Simulation summary

LiBaAlF6 [P312], (11-20) facet, 7.7 Å film | r2SCAN | mean NN distance: 1.851 Å | slab thickness between the outermost nuclei: 7.000 Å | shortest nearest-neighbor distance: 1.725 Å
CsCl-type RuSi | r2SCAN+SOC | density of states within about 0.4 eV of the Fermi energy: 0.147 states/eV per atom